Simulation summary

When RbZnSb (P-6m2, No. 187) is calculated with r²SCAN, the hole eff. mass (directional harmonic avg.) is 0.140 m_e.

When Ga5Al3Sb7As (Pm, No. 6) is calculated with r²SCAN, the hole eff. mass (directional harmonic avg.) is 0.131 m_e, the largest normal-mode wavenumber at the simulation cell's Brillouin-zone center is 335.9 cm^-1 and the mixing enthalpy with respect to Amm2 Ga5Al3Sb8 and Amm2 Ga5Al3As8 is 19.26 meV/atom.

When BaSiCl5F (I4mm) is calculated with r²SCAN (remark: doubtful), the hole eff. mass (directional harmonic avg.) is 2.655 m_e.

We ran BEEF-vdW on Y2In2Se3S3 (P1) (remark: doubtful) and found that its hole eff. mass (directional harmonic avg.) is 1.160 m_e.

We ran r²SCAN on LiRhS2 (P-3m1, No. 164) and found that its hole eff. mass (directional harmonic avg.) is 1.239 m_e.

We ran r²SCAN on In2Al3P5 (R3m) and found that its hole eff. mass (directional harmonic avg.) is 0.318 m_e.

We ran r²SCAN on CdSnO3 (Cmcm) and found that its hole eff. mass (directional harmonic avg.) is 2.792 m_e.

We ran AM05+U on CuZnHgBTe4 (I-4) and found that its hole eff. mass (directional harmonic avg.) is 0.154 m_e.

When thortveitite-type cobalt pyroarsenate is calculated with HISS (remark: doubtful), the hole eff. mass (directional harmonic avg.) is 3.847 m_e.

When Sr2ScNbO6 (Fm-3m, No. 225) is calculated with r²SCAN (remark: doubtful), the hole eff. mass (directional harmonic avg.) is 1.305 m_e.

We ran AM05 on Ca2Zn2S3Se (Pm, No. 6) and found that its hole eff. mass (directional harmonic avg.) is 0.559 m_e.

We ran GGA-PBEsol on CdGeIn4O8 (R3m, No. 160) (remark: doubtful: the gap is so narrow that the bands may be inverted) and found that its hole eff. mass (directional harmonic avg.) is 1.498 m_e.

When Ca2CdO3 (Immm, No. 71) is calculated with r²SCAN (remark: doubtful), the hole eff. mass (directional harmonic avg.) is 1.165 m_e.

When CdAlBiSe (R3m, No. 160) is calculated with TASK, the hole eff. mass (directional harmonic avg.) is 0.146 m_e.

We ran rSCAN on CsMg4Sb3 (P4/mmm) and found that its hole eff. mass (directional harmonic avg.) is 0.741 m_e.

We ran AM05 on KTl2InF4 (Pm, No. 6) (remark: doubtful) and found that its hole eff. mass (directional harmonic avg.) is 2.527 m_e.

When YScGeO5 (C2/c, No. 15) is calculated with r²SCAN, the hole eff. mass (directional harmonic avg.) is 1.140 m_e and the largest normal-mode wavenumber at the simulation cell's Brillouin-zone center is 810.0 cm^-1.

When Y2Au2SO3 (Pm, No. 6) is calculated with r²SCAN, the hole eff. mass (directional harmonic avg.) is 1.087 m_e, the Voigt–Reuss–Hill shear modulus is 18.63 GPa, the Hill-averaged Young's modulus is 51.48 GPa, the largest normal-mode wavenumber at the simulation cell's Brillouin-zone center is 604.3 cm^-1, the polycrystalline Poisson's ratio ν (Hill average) is 0.382 and the longitudinal sound velocity vl (polycrystalline) is 3.626 km/s.

We ran BLYP on Al3AsSb2 (P3m1, No. 156) (remark: doubtful: the gap is so narrow that the bands may be inverted) and found that its hole eff. mass (directional harmonic avg.) is 0.134 m_e.

When Rb2LiZrOF5 (I4mm) is calculated with GGA-PBEsol (remark: doubtful), the hole eff. mass (directional harmonic avg.) is 2.682 m_e.

We ran LAK on K2TeO4 (potassium tellurate) (I4/mmm, No. 139) and found that its hole eff. mass (directional harmonic avg.) is 2.203 m_e.

We ran LDA on Ba2ScVO6 (Fm-3m) (remark: doubtful) and found that its hole eff. mass (directional harmonic avg.) is 1.313 m_e.

When Ca3BSbO3 (P6_3/mmc, No. 194) is calculated with GGA-PBEsol, the hole eff. mass (directional harmonic avg.) is 0.595 m_e, the Voigt–Reuss–Hill shear modulus is 43.53 GPa, the Hill-averaged Young's modulus is 106.8 GPa, the elastic stiffness c11 is 147.4 GPa and the elastic stiffness c12 is 43.45 GPa.

When Mg3ZnCd2Cl6 (C2/m, No. 12) is calculated with rVV10, the hole eff. mass (directional harmonic avg.) is 0.315 m_e.